## diamond (C), substitutional Al adjacent to substitutional B (AlC–BC), charge +1, spin 1/2, about Cs symmetry, nucleus: C with 3 C at 1.50 Å and 1 Al at 1.84 Å, with the most spin
PBEsol on HSE06 geometries results
remark: probably depends on the cell's size
isotropic ¹³C hyperfine coupling constant: 14.2 MHz
b(¹³C) (where A∥ = a + 2b): 19.9 MHz
∫(ρ↑ − ρ↓) dV over the atom's Voronoi cell: 0.161 electrons

## 3C-SiC in F4̄3m, C-on-Si antisite defect adjacent to a C-on-Si antisite defect (CSi–CSi), 3C polytype, charge +1, spin 1/2, about Cs symmetry, nucleus: C with 4 Si at 1.88 to 1.89 Å, 2.93 Å from the atom with the most spin, mean of 2 alike
DD-PBE0 on HSE06 geometries results
isotropic ¹³C hyperfine coupling constant: 13.5 MHz
b(¹³C) (where A∥ = a + 2b): 4.08 MHz
∫(ρ↑ − ρ↓) dV over the atom's Voronoi cell: 0.037 electrons